First-principles data

r2SCAN+rVV10 run on strontium nickel zinc phosphide Sr2NiZn2P3 in P63/mmc, substitutional barium impurity at the strontium site (BaSr), 1/12 substitution (remark: doubtful) finished: spin polarisation near the Fermi level = -22.37 %, net spin moment of the cell = 1.807 μB
GGA-PBEsol run on barium chromium oxide BaCrO4 in I41/amd, (100) slab, 3.9 Å thick film finished: surface energy = 0.23 J/m2
r²SCAN run on TiV2MoN4 in P3m1, neutral N vacancy (next to 3 Mo and 3 V), 32-atom cell finished: density of states within about 0.4 eV of the Fermi level = 0.499 states/eV per atom
BEEF-vdW run on Ta3Nb2VC6 in C2/m (remark: doubtful: it includes the strain energy of another functional's geometry) finished: formation energy = -0.58 eV/atom